Calculated properties

Within harmonic transition-state theory on r2SCAN+rVV10//rev-vdW-DF2, SiI* + H* → HI* + Si* on the mixed nickel–silicon-terminated (111) surface of NiSi (remark: the same calculation in rev-vdW-DF2 missed its lab check on barriers) is found to have a log10 k$_{fwd}$ (s⁻¹ per site, unit coverages) at 200 °C of -6.3, a log10 k$_{fwd}$ (s⁻¹ per site, unit coverages) at 300 °C of -2.9, a log10 k$_{fwd}$ (s⁻¹ per site, unit coverages) at 400 °C of -0.6 and a lg(k$_{rev}$/s⁻¹) at 300 °C, site-normalised, unit coverages of 11.1.
SiH$_2$Cl$_2$(a) → SiH$_2$Cl(a) + Cl(a) on the Si-terminated (111) face of CoSi$_2$ was studied in harmonic transition-state theory on rev-vdW-DF2 (remark: this method missed its lab check on barriers), where its log10 k$_f$(200 °C) in s⁻¹ equals 3.9, its log10 k$_f$(300 °C) in s⁻¹ equals 5.3, its log10 k$_f$(400 °C) in s⁻¹ equals 6.3, its lg(k$_{rev}$/s⁻¹) at 300 °C, site-normalised, unit coverages equals -0.5 and its log10 of the fraction of gas-phase collisions with the surface that lead to reaction at 300 °C equals -7.7.
Within harmonic transition-state theory on r2SCAN+rVV10//rev-vdW-DF2, Ta(CH$_3$)Cl$_2$(a) → Ta(CH$_3$)Cl(a) + Cl(a) on the Al-terminated (110) face of Al$_3$Ta (remark: the same calculation in rev-vdW-DF2 missed its lab check on barriers) is found to have a log10 k$_f$(200 °C) in s⁻¹ of 7.2, a log10 k$_f$(300 °C) in s⁻¹ of 8.3, a log10 k$_f$(400 °C) in s⁻¹ of 9.0 and a lg(k$_{rev}$/s⁻¹) at 300 °C, site-normalised, unit coverages of 10.0.
SiCl$_3$F(a) → SiCl$_3$(a) + F(a) on the Si-terminated (110) face of Mo$_3$Si was studied in harmonic transition-state theory on rev-vdW-DF2 (remark: this method missed its lab check on barriers; DFT didn't follow the whole path), where its log10 k$_f$(200 °C) in s⁻¹ equals 7.6, its log10 k$_f$(300 °C) in s⁻¹ equals 8.3, its log10 k$_f$(400 °C) in s⁻¹ equals 8.9, its lg(k$_{rev}$/s⁻¹) at 300 °C, site-normalised, unit coverages equals 0.8 and its log10 of the fraction of gas-phase collisions with the surface that lead to reaction at 300 °C equals -4.5.
H* + SiCH3* → Si* + CH4* on Ru(0001) was studied in harmonic transition-state theory on r2SCAN+rVV10//rev-vdW-DF2 (remark: the same calculation in rev-vdW-DF2 missed its lab check on barriers; only an estimate, as no saddle converged), where its log10 k$_{fwd}$ (s⁻¹ per site, unit coverages) at 200 °C equals -11.5, its log10 k$_{fwd}$ (s⁻¹ per site, unit coverages) at 300 °C equals -7.1, its log10 k$_{fwd}$ (s⁻¹ per site, unit coverages) at 400 °C equals -4.0 and its lg(k$_{rev}$/s⁻¹) at 300 °C, site-normalised, unit coverages equals -0.4.
Within harmonic transition-state theory on rev-vdW-DF2, the Langmuir–Hinshelwood step acac(a) + CH$_3$OH(a) → Hacac(a) + CH$_3$O(a) over Rh(211) (Hacac: acetylacetone (enol), acac: acetylacetonate) (remark: this method missed its lab check on barriers) is found to have a log10 k$_{fwd}$ (s⁻¹ per site, unit coverages) at 200 °C of 9.1, a log10 k$_{fwd}$ (s⁻¹ per site, unit coverages) at 300 °C of 9.5, a log10 k$_{fwd}$ (s⁻¹ per site, unit coverages) at 400 °C of 9.8 and a lg(k$_{rev}$/s⁻¹) at 300 °C, site-normalised, unit coverages of 8.3.
Within harmonic transition-state theory on r2SCAN+rVV10//rev-vdW-DF2, the reaction Ti(N(CH3)2)2Cl* + Al(CH3)2Cl2* → Ti(N(CH3)2)2(CH3)Cl* + Al(CH3)Cl2* on Al-terminated γ-TiAl(110) (remark: the same calculation in rev-vdW-DF2 missed its lab check on barriers; the energy of spin polarization is rev-vdW-DF2's; the program warned about an electronic state; close to its periodic image, so may depend on the cell's size; only an estimate, as no saddle converged; the slab's lower magnetic state isn't used) is found to have a log10 k$_{fwd}$ (s⁻¹ per site, unit coverages) at 200 °C of -1.6, a log10 k$_{fwd}$ (s⁻¹ per site, unit coverages) at 300 °C of 0.4, a log10 k$_{fwd}$ (s⁻¹ per site, unit coverages) at 400 °C of 1.8 and a lg(k$_{rev}$/s⁻¹) at 300 °C, site-normalised, unit coverages of 0.4.
Within harmonic transition-state theory on RPBE//rev-vdW-DF2, the elementary step BHOH* + * → BH* + OH* on W(110) is found to have a log10 k$_f$(200 °C) in s⁻¹ of 0.2, a log10 k$_f$(300 °C) in s⁻¹ of 2.3, a log10 k$_f$(400 °C) in s⁻¹ of 3.9 and a lg(k$_{rev}$/s⁻¹) at 300 °C, site-normalised, unit coverages of 3.6.
the reaction dmap* + CH3OH* → Hdmap* + CH3O* on Ni(111) (Hdmap: 1-dimethylamino-2-propanol, dmap: 1-dimethylamino-2-propoxide) was studied in harmonic transition-state theory on rev-vdW-DF2 (remark: this method missed its lab check on barriers), where its log10 k$_{fwd}$ (s⁻¹ per site, unit coverages) at 200 °C equals 7.7, its log10 k$_{fwd}$ (s⁻¹ per site, unit coverages) at 300 °C equals 8.4, its log10 k$_{fwd}$ (s⁻¹ per site, unit coverages) at 400 °C equals 8.9 and its lg(k$_{rev}$/s⁻¹) at 300 °C, site-normalised, unit coverages equals 10.3.
Within harmonic transition-state theory on r2SCAN+rVV10//rev-vdW-DF2, the decomposition of adsorbed SiCl$_2$N(C(CH$_3$)(NCH$_3$))(CH$_3$) to adsorbed Me-amd and SiCl$_2$ on Ni-terminated δ-phase Ni$_2$Si(100) (lattice parameters b < a < c) (Me-amd: N,N'-dimethylacetamidinate) (remark: the same calculation in rev-vdW-DF2 missed its lab check on barriers) is found to have a log10 k$_f$(200 °C) in s⁻¹ of 8.8, a log10 k$_f$(300 °C) in s⁻¹ of 9.4, a log10 k$_f$(400 °C) in s⁻¹ of 9.8 and a lg(k$_{rev}$/s⁻¹) at 300 °C, site-normalised, unit coverages of 9.5.
the reaction CCHCC(C)O* → CCHC* + CCO* on Ir(211) was studied in harmonic transition-state theory on RPBE//rev-vdW-DF2, where its log10 k$_f$(200 °C) in s⁻¹ equals 4.4, its log10 k$_f$(300 °C) in s⁻¹ equals 6.0, its log10 k$_f$(400 °C) in s⁻¹ equals 7.2 and its lg(k$_{rev}$/s⁻¹) at 300 °C, site-normalised, unit coverages equals 2.8.
decomposition of adsorbed Al(C$_2$H$_5$)Cl to adsorbed AlCl and adsorbed C$_2$H$_5$ on Al/Rh-terminated RhAl(110) was studied in harmonic transition-state theory on RPBE//rev-vdW-DF2, where its log10 k$_f$(200 °C) in s⁻¹ equals 5.3, its log10 k$_f$(300 °C) in s⁻¹ equals 6.5, its log10 k$_f$(400 °C) in s⁻¹ equals 7.4 and its lg(k$_{rev}$/s⁻¹) at 300 °C, site-normalised, unit coverages equals 7.4.
Within harmonic transition-state theory on RPBE//rev-vdW-DF2, the reaction MoOCl4* + B* → MoOCl3* + BCl* on Mo(110) (remark: the barrier may be far too high, as the path may not begin at the reactant's lowest pose) is found to have a log10 k$_{fwd}$ (s⁻¹ per site, unit coverages) at 200 °C of 5.7, a log10 k$_{fwd}$ (s⁻¹ per site, unit coverages) at 300 °C of 7.0, a log10 k$_{fwd}$ (s⁻¹ per site, unit coverages) at 400 °C of 7.9 and a lg(k$_{rev}$/s⁻¹) at 300 °C, site-normalised, unit coverages of 2.4.
*CH$_2$CHC + *O → *CHCHC + *OH on Co(0001) was studied in harmonic transition-state theory on r2SCAN+rVV10//rev-vdW-DF2 (remark: the same calculation in rev-vdW-DF2 missed its lab check on barriers; its magnetic state may differ from rev-vdW-DF2's), where its log10 k$_{fwd}$ (s⁻¹ per site, unit coverages) at 200 °C equals 1.4, its log10 k$_{fwd}$ (s⁻¹ per site, unit coverages) at 300 °C equals 3.5, its log10 k$_{fwd}$ (s⁻¹ per site, unit coverages) at 400 °C equals 4.9 and its lg(k$_{rev}$/s⁻¹) at 300 °C, site-normalised, unit coverages equals 4.9.
the reaction SiCl3N(CH3)2* → N(CH3)2* + SiCl3* on Si-terminated C49-TiSi2(021) (axes a < c < b) was studied in harmonic transition-state theory on optB88-vdW//rev-vdW-DF2 (remark: the same calculation in rev-vdW-DF2 missed its lab check on barriers; only an estimate, as no saddle converged), where its log10 k$_f$(200 °C) in s⁻¹ equals -5.1, its log10 k$_f$(300 °C) in s⁻¹ equals -2.0, its log10 k$_f$(400 °C) in s⁻¹ equals 0.2, its lg(k$_{rev}$/s⁻¹) at 300 °C, site-normalised, unit coverages equals -7.7 and its log10 of the fraction of gas-phase collisions with the surface that lead to reaction at 300 °C equals -13.1.
Within harmonic transition-state theory on r2SCAN+rVV10//rev-vdW-DF2, the reaction TiCp2* + H* → Ti(Cp)* + CpH* on Al-terminated Al3Ti(110) (remark: the same calculation in rev-vdW-DF2 missed its lab check on barriers; a bond is so stretched that an adsorbate may be little more than its pieces; a lower path, on which other bonds change too, may exist; the barrier may be far too high, as the path may not begin at the reactant's lowest pose; the path may not begin at the reactant's pose; DFT didn't follow the whole path) is found to have a log10 k$_{fwd}$ (s⁻¹ per site, unit coverages) at 200 °C of 4.6, a log10 k$_{fwd}$ (s⁻¹ per site, unit coverages) at 300 °C of 6.0 and a log10 k$_{fwd}$ (s⁻¹ per site, unit coverages) at 400 °C of 6.9.
Within harmonic transition-state theory on r2SCAN+rVV10//rev-vdW-DF2, HF* dissociation to F* and H* on the Si-terminated NbSi$_2$(10-12) surface (remark: the same calculation in rev-vdW-DF2 missed its lab check on barriers) is found to have a log10 k$_f$(200 °C) in s⁻¹ of 11.1, a log10 k$_f$(300 °C) in s⁻¹ of 11.1, a log10 k$_f$(400 °C) in s⁻¹ of 11.2, a lg(k$_{rev}$/s⁻¹) at 300 °C, site-normalised, unit coverages of -2.5 and a log10 of the fraction of gas-phase collisions with the surface that lead to reaction at 300 °C of -0.9.
hydrogen transfer from CH$_3$NCH* to the Sc/Si-terminated ScSi(010) surface (c < a < b axis convention) to give CH$_3$NC* and H* was studied in harmonic transition-state theory on RPBE//rev-vdW-DF2, where its log10 k$_f$(200 °C) in s⁻¹ equals 5.6, its log10 k$_f$(300 °C) in s⁻¹ equals 6.9, its log10 k$_f$(400 °C) in s⁻¹ equals 7.8 and its lg(k$_{rev}$/s⁻¹) at 300 °C, site-normalised, unit coverages equals 5.6.
decomposition of adsorbed CH$_2$NH$_2$ to adsorbed CH$_2$ and adsorbed NH$_2$ on Al/Co-terminated CoAl(110) was studied in harmonic transition-state theory on r2SCAN+rVV10//rev-vdW-DF2 (remark: the same calculation in rev-vdW-DF2 missed its lab check on barriers; the slab's lower magnetic state isn't used), where its log10 k$_f$(200 °C) in s⁻¹ equals 7.0, its log10 k$_f$(300 °C) in s⁻¹ equals 8.2, its log10 k$_f$(400 °C) in s⁻¹ equals 9.1 and its lg(k$_{rev}$/s⁻¹) at 300 °C, site-normalised, unit coverages equals 2.1.
the decomposition of adsorbed CHCHC to adsorbed CHCC and adsorbed H on the nitrogen-terminated (10-11) face of ε-TaN was studied in harmonic transition-state theory on rev-vdW-DF2 (remark: this method missed its lab check on barriers; a much lower path may exist), where its log10 k$_f$(200 °C) in s⁻¹ equals -3.0, its log10 k$_f$(300 °C) in s⁻¹ equals 0.0, its log10 k$_f$(400 °C) in s⁻¹ equals 2.1 and its lg(k$_{rev}$/s⁻¹) at 300 °C, site-normalised, unit coverages equals -4.7.
Within harmonic transition-state theory on RPBE//rev-vdW-DF2, the reaction Hf(N(CH3)2)2(NH)* → Hf(N(CH3)2)2* + NH* on Hf/N-terminated HfN(100) (remark: the program warned about an electronic state) is found to have a log10 k$_f$(200 °C) in s⁻¹ of -8.0, a log10 k$_f$(300 °C) in s⁻¹ of -4.3, a log10 k$_f$(400 °C) in s⁻¹ of -1.7 and a lg(k$_{rev}$/s⁻¹) at 300 °C, site-normalised, unit coverages of 5.9.
Within harmonic transition-state theory on rev-vdW-DF2, the reaction Al(Me-amd)(C2H5)2* → Al(Me-amd)(C2H5)* + C2H5* on Al-terminated θ-CuAl2(001) (Me-amd: N,N'-dimethylacetamidinate) (remark: this method missed its lab check on barriers; the saddle has no imaginary mode on a rigid slab) is found to have a log10 k$_f$(200 °C) in s⁻¹ of 5.3, a log10 k$_f$(300 °C) in s⁻¹ of 6.3, a log10 k$_f$(400 °C) in s⁻¹ of 7.1, a lg(k$_{rev}$/s⁻¹) at 300 °C, site-normalised, unit coverages of 4.1 and a log10 of the fraction of gas-phase collisions with the surface that lead to reaction at 300 °C of -0.4.
the step cyclo[C(CH)CHCHCHCH]_ads → CHCHCHCHCCH_ads on the PtSi(011) slab terminated by Si (bulk cell axes b < a < c) was studied in harmonic transition-state theory on optB88-vdW//rev-vdW-DF2 (remark: the same calculation in rev-vdW-DF2 missed its lab check on barriers), where its log10 k$_f$(200 °C) in s⁻¹ equals -3.0, its log10 k$_f$(300 °C) in s⁻¹ equals 0.0, its log10 k$_f$(400 °C) in s⁻¹ equals 2.1 and its log10 k$_b$(300 °C) in s⁻¹, backward reaction equals 2.4.
the reaction C2* → 2 C* on Al-terminated RuAl(100) was studied in harmonic transition-state theory on r2SCAN+rVV10//rev-vdW-DF2 (remark: the same calculation in rev-vdW-DF2 missed its lab check on barriers), where its log10 k$_f$(200 °C) in s⁻¹ equals -14.9, its log10 k$_f$(300 °C) in s⁻¹ equals -10.1, its log10 k$_f$(400 °C) in s⁻¹ equals -6.7 and its lg(k$_{rev}$/s⁻¹) at 300 °C, site-normalised, unit coverages equals 3.2.